Simulation summary

compound	case	method	remark	isotropic ³¹P hyperfine coupling a [MHz]	axial ³¹P hyperfine coupling b (A∥ = a + 2b) [MHz]
GaP (gallium monophosphide)	Ga self-interstitial, charge +2, spin 1/2, about Td symmetry, nucleus: P with 4 Ga at 2.34 to 2.37 Å, 5.96 Å from the atom with the most spin, mean of 12 alike	HSE06	the isotropic part lacks core polarization	7.74	2.88